First-principles data

herbertsmithite (Cu<sub>3</sub>ZnO<sub>6</sub>H<sub>6</sub>Cl<sub>2</sub>), at 300 K by r²SCAN -> phonon frequency at which cumulative κ<sub>lat</sub> reaches 50% of the total 57 cm-1, phonon frequency at which cumulative κ<sub>lat</sub> reaches 90% of the total 120 cm-1
2H-SiC, at 300 K by r²SCAN -> phonon frequency at which cumulative κ<sub>lat</sub> reaches 50% of the total 166 cm-1, phonon frequency at which cumulative κ<sub>lat</sub> reaches 90% of the total 364 cm-1